DFT results

r2SCAN+D3(BJ) predicts that Te substituting for In in CuAu-ordered CuInS2 (P-4m2) (1 in 8) has a substitution energy of 3.42 eV.

HSE06+D3 predicts that AsSeBr (P21/m) has a computed band gap of 1.58 eV.